- non-crystalline SiO2 with 4.1 surface OH groups per square nanometer, tricarbonyl(trimethylenemethane)ruthenium adsorbed on a full inhibitor layer of butylphosphonic acid (bound by BuPO3H2 + OH* → PC4H10O3* + H2O; 3.4 per nm²), surface cell area 1.45 nm²: transition-state theory on rev-vdW-DF2//r2SCAN+rVV10 (remark: not checked against measurements; one patch of a glass that a learned potential made; the slab has a lower form; with estimated vibrations) log10 of the molecular desorption rate constant in s⁻¹ at 150 °C 12.4